calcium titanium oxide (CaTi₂O₅) (space group P1̄, No. 2)
functional: SevenNet-0 (machine-learned potential)
V/N: 12.8 Å3/atom

hafnium zirconium molybdenum silicide (HfZr₃Mo₂Si₄) (space group Cm, No. 8)
functional: r2SCAN+SOC
remark: doubtful: it includes the strain energy of another functional's geometry
enthalpy of formation: -0.84 eV atom⁻¹

HfGeN₂O (space group I4mm, No. 107)
functional: HSE06
density: 6.512 g/cm3
average nearest-neighbor distance: 1.885 Å
a: 3.806 Å
c: 10.39 Å
d_avg (Ge site to first-shell neighbours): 1.738 Å

AlGa₃S₄Cl₄ (space group Cm, No. 8)
functional: rVV10
remark: doubtful
orientationally averaged effective hole mass (harmonic average): 1.752 m₀